Tin at the calcium position in MnCaF6 (R-3) (1 in every 4 substituted) was studied in r2SCAN+rVV10, where its substitution energy equals 4.32 eV.

Within r2SCAN meta-GGA, LaIr4Zn8 (C2/m) is found to have a density of states within about 0.4 eV of the Fermi level of 0.391 states/eV per atom.

Within PET-MAD-S 1.6 (machine-learned potential), hydrogen at the nitrogen position (next to 3 Hf and 3 Zr) in ZrHf2N2 (R3m) (1 in every 14 substituted) is found to have a substitution energy of 3.66 eV.

In substituting for Hg (site 3 of 3) in BeHg3S4 (P1) (1 in 12) was studied in PET-MAD-S 1.6 (machine-learned potential), where its substitution energy equals -1.23 eV.

TiLi2N2 (P-3m1) was studied in HSE06 hybrid DFT, where its energy of formation equals -1.15 eV per atom.

RbNa2Au3BiSb (R3m) was studied in HSE06 hybrid DFT, where its energy of formation equals -0.42 eV per atom.

Within HSE06 hybrid DFT, germanium at the platinum position in L12 Pt3Ti (1 in every 24 substituted) is found to have a density of states within about 0.4 eV of the Fermi level of 0.583 states/eV per atom.

A (11-20) slab of InZnPS (R3m) (8.0-Å-thick slab) was studied in r2SCAN meta-GGA, where its electron affinity equals 3.73 eV.

Potassium at the sodium position in In2AgNaTe4 (I-4) (1 in every 4 substituted) was studied in HSE06 hybrid DFT, where its calculated widest gap near the Fermi level equals 1.419 eV and its calculated gap between filled and empty levels equals 1.419 eV.

Within DFT (PBEsol), ordered Cs0.5Rb0.5S (Imm2) is found to have a mean electronic relative permittivity of 3.094 and a long-wavelength refractive index (mean over directions) of 1.759.

Within r2SCAN meta-GGA, LuLiSe2 (R-3m) is found to have a volume of 22.2 Å³ per atom.

A nanosheet of CoNbTe2 (Cmce) (2 layers thick) was studied in r2SCAN+D3(BJ), where its cleavage energy equals 0.51 J/m².

Within HSEsol+SOC, Al3RuTa2 (P63/mmc) is found to have a density of states within about 0.4 eV of the Fermi level of 0.482 states/eV per atom.

Within r2SCAN meta-GGA, MgVO3 (Cmcm) is found to have a largest spin moment on one atom of 0.789 μB.

CaPdP (Pmc21) was studied in DFT (PBEsol), where its volume equals 19.3 Å³ per atom.

Sc7Y7Te2Se12 (R3) (well-separated dopants) was studied in r2SCAN meta-GGA (remark: doubtful: the cell, or its vacuum, may be too small for this result), where its interaction energy of the pair (negative for attraction) equals -0.056 eV.

Within SOGGA, Sn substituting for Sb (site 1 of 3) in Al6P2AsSb3 (P3m1) (1 in 12) is found to have a substitution energy of 0.76 eV.

Within r2SCAN meta-GGA, manganese at the cobalt position (next to 4 Sc and 4 Zr) in Co3ZrSc2 (P-3m1) (1 in every 18 substituted) is found to have a density of states within about 0.4 eV of the Fermi level of 0.425 states/eV per atom, a spin polarisation near the Fermi level of 31.50 %, a net spin moment of the cell of 12 μB and a largest spin moment on one atom of 3.773 μB.

A (110) slab of AgAuMg2 (Fm-3m) (11.5-Å-thick slab) was studied in WC, where its density of states within about 0.2 eV of the Fermi level equals 0.366 states/eV per atom.

A neutral arsenic antisite on the indium site (site 4 of 4) in In6PAs5 (R3) (48-atom host supercell) was studied in optB86b-vdW, where its net spin moment of the cell equals 0.003 μB and its largest spin moment on one atom equals 0.000 μB.

Within HSE06 hybrid DFT, PbZrCu2Au4Te8 (Amm2) (remark: doubtful: the cells may differ in a second way, such as a distortion that only some of them made, so their differences needn't come from the stated change) is found to have a density of states within about 0.4 eV of the Fermi level of 0.441 states/eV per atom and an energy of mixing from Au2CuPbTe4 and Au2CuZrTe4 in the I-42m structure of 1.983 meV/atom.

A (100) slab of AlB5N6 (C2) (11.9-Å-thick slab) was studied in DFT (PBEsol) (remark: doubtful: the cell isn't fully relaxed), where its ionization potential equals 6.86 eV.

A (100) slab of BiHfMg (P4/nmm) (8.7-Å-thick slab) was studied in HISS+SOC (remark: doubtful: it includes the strain energy of another functional's geometry), where its surface energy equals 1.11 J/m².

The (110) surface of Mg2PtSn (P4/mmm) (8.9 Å film) was studied in WC, where its work function equals 4.05 eV.